First-principles data

crystal  space group  case  theory  remark  result
IrAgCu6  P4/mmm, #123  magnesium replacing silver (Mg_Ag), 1 in 4  r2SCAN+SOC  -  ΔE_sub -0.5 eV
Au5Cu4Ge  P4/mmm  -  r²SCAN  -  mean atomic volume 15 Å^3/atom
Mg2WPd9  P4/mmm, #123  tin replacing magnesium (Sn_Mg), 1 in 8  r²SCAN  -  D(E) averaged from about 0.4 eV below to about 0.4 eV above EF 0.550 states/eV per atom
Mo3Co2N  P4132, #213  neutral nitrogen-site vacancy (V_N), 24-atom cell  HSE  -  D(E) averaged from about 0.4 eV below to about 0.4 eV above EF 0.439 states/eV per atom; spin polarization near the Fermi level -2.50 %; net spin magnetisation per cell 15.69 μ_B; highest spin moment of any atom 2.158 μ_B
LaSc5Zn4  P4/mmm  (101) surface, 9.8 Å film  LDA  -  computed band-gap energy 0.0 eV
MnZrO3  R3c  neutral Mn vacancy, 40-atom cell  r²SCAN  -  mean outward relaxation of the nearest neighbours around the defect 0.187 Å; largest displacement of a host atom 0.285 Å
RbScTe2  P63/mmc, #194  (11-20) facet, 4.3 Å film  HSE  -  ⟨dNN⟩ 3.031 Å; extent of the slab's atomic coordinates along the surface normal 2.673 Å; min. internuclear distance 2.802 Å
RuIr3  P63/mmc  Co substituting for Ru, 1 in 6  GGA-PBEsol  -  ΔE_sub 0.1 eV
LaCrS3  Pnma, #62  (010) facet, 5.7 Å film  HSE  -  electron affinity (EA) 4.6 eV
Cd4S3Se  C2/m, #12  (010) facet, 9.6 Å film  GGA-PBEsol  -  D(E) averaged from about 0.2 eV below to about 0.2 eV above EF 0.187 states/eV per atom
MgCdZn3Te5  Imm2  (100) surface, 8.8 Å film  HSE  -  computed direct band gap 2.572 eV
CoPdSb2  P-3m1  (10-10) surface, 17.1 Å film  HSE  doubtful: it includes the strain energy of another functional's geometry  specific surface energy 0.9 J/m^2